{"formula": "ordered Cs2HgP0.5As0.5", "sg": "P-6m2", "xc": "r2SCAN+SOC", "energy of formation [eV/atom]": -0.25}